Calculated properties

Q: What does r2SCAN+rVV10 give for Y$_{2}$Te$_{3}$ [P$\bar{1}$]?
A: The formation energy is -1.7 eV/atom.

Q: What does r²SCAN give for HfZrAg$_{2}$Ge$_{4}$ [P4mm]?
A: The formation energy is -0.3 eV/atom.

Q: What does r2SCAN+rVV10 give for Cs$_{2}$LiPuAt$_{6}$ [Fm$\bar{3}$m]?
A: The formation energy is -1.3 eV/atom.

Q: What does r²SCAN give for Sc$_{2}$TiGa$_{9}$ [P4/mmm]?
A: The formation energy is -0.5 eV/atom.

Q: What does r²SCAN give for Ni2FeGa [Fm-3m]?
A: The formation energy is -0.2 eV/atom.

Q: What does r2SCAN+rVV10 give for Ag$_{2}$ScTe$_{3}$ [P2$_{1}$/m]?
A: The formation energy is -0.5 eV/atom.

Task: estimate the r²SCAN result for La$_{2}$Co$_{3}$Sn$_{5}$ [Ibam].
Answer: formation energy -0.4 eV/atom

Task: estimate the r2SCAN+rVV10 result for AgCd$_{2}$GaSe$_{4}$ [Pm].
Answer: formation energy -0.5 eV/atom

Q: What does r²SCAN give for PtCu$_{2}$Au [P4/mmm]?
A: The formation energy is -0.1 eV/atom.

Q: What does r²SCAN give for BaMgIn$_{2}$Ga$_{2}$ [P$\bar{3}$m1]?
A: The formation energy is -0.4 eV/atom.

Task: estimate the r2SCAN+rVV10 result for Na$_{3}$NpCl$_{6}$ [R$\bar{3}$].
Answer: formation energy -2.2 eV/atom

Q: What does r2SCAN+U give for CoPtSnO$_{6}$ [P4$_{2}$nm]?
A: The formation energy is -1.2 eV/atom.

Task: estimate the r²SCAN result for SrEuAl$_{3}$O$_{7}$ [Cmm2].
Answer: formation energy -3.3 eV/atom

Task: estimate the r2SCAN+rVV10 result for trigonal LiTl2RhCl6 [No. 164].
Answer: formation energy -1.3 eV/atom

Task: estimate the r²SCAN result for Th$_{2}$AuSi$_{3}$ [P$\bar{6}$m2].
Answer: formation energy -0.8 eV/atom

Task: estimate the r²SCAN result for YPt$_{2}$Ge [Cmcm].
Answer: formation energy -1.1 eV/atom